DFT results

| formula | space group | system | theory | V/N [Å3/atom] |
|---|---|---|---|---|
| V2AlS | P63/mmc | no spin | DFT-r2SCAN | 14.6 |